First-principles data

r2SCAN+rVV10//rev-vdW-DF2 predicts that SiH$_{3}$F* → SiH$_{3}$* + F* on the Si-terminated (10-11) surface of hexagonal MoSi$_{2}$ (remark: not checked against measurements) has a reaction energy (each species adsorbed separately) of -0.85 eV.

r2SCAN+rVV10//rev-vdW-DF2 predicts that CH$_{2}$C(C)CO* dissociation into CH$_{2}$CC* and CO* on Ru(10-15) (remark: not checked against measurements) has a reaction energy (each species adsorbed separately) of -0.96 eV.

ωB97M-V//r2SCAN+rVV10 gives the reaction O-H* + Ru(chd)(CO)3 → O-Ru(CO)3(chd·H)* (Ru(chd)(CO)3 = tricarbonyl(1,3-cyclohexadiene)ruthenium) on a-SiO$_{2}$ with an OH site density of 4.1 sites/nm² (1.45 nm² of surface per supercell) (remark: not checked against measurements; one patch of a glass that a learned potential made; the slab has a lower form) a reaction energy (from the separated reactants to the adsorbed products) of -0.72 eV.

ωB97M-V//r2SCAN+rVV10 gives the reaction O-H* + Hf(NO3)4 → O-Hf(NO3)3* + HNO3 on beta-Si$_{3}$N$_{4}$ (0001) with 6.0 OH and 6.0 NH groups per nm² (1.50 nm² of surface per supercell) (remark: not checked against measurements; the slab has a lower form) a reaction energy (from the separated reactants to the adsorbed products) of -0.84 eV, a reaction energy (from the separated reactants to the separated products) of -0.04 eV, a reaction energy (from the separated reactants to the separated products, with the surface annealed) of -0.17 eV and a desorption energy of the gaseous product of 0.79 eV.

rev-vdW-DF2 gives the reaction Ti(NH3)I* → Ti(NH3)* + I* on N/Ti-terminated TiN(100) (remark: this method puts whole depositions too far uphill) a reaction energy (each species adsorbed separately) of 1.02 eV.

rev-vdW-DF2 predicts that the reaction WOCl4* + B* → WOCl3* + BCl* on W(110) (remark: this method puts whole depositions too far uphill) has a reaction energy (each species adsorbed separately) of -0.66 eV.

r2SCAN+rVV10//rev-vdW-DF2 predicts that Al(N(CH$_{3}$)$_{2}$)3* + Ta(CH$_{3}$)$_{3}$Cl$_{2}$* → Al(N(CH$_{3}$)$_{2}$)3Cl* + Ta(CH$_{3}$)$_{3}$Cl* on the Al-terminated Al$_{3}$Ta(110) surface (remark: this method puts whole depositions too far uphill; an adsorbed state has a lower form, perhaps behind a barrier) has a reaction energy (each species adsorbed separately) of -1.54 eV.

RPBE//r2SCAN+rVV10 predicts that the reaction EtI → I* + C2H5* (EtI = iodoethane) on bare Mo(110) (1.12 nm² cell) (remark: not checked against measurements) has a reaction energy (from the separated reactants to the adsorbed products) of -2.08 eV.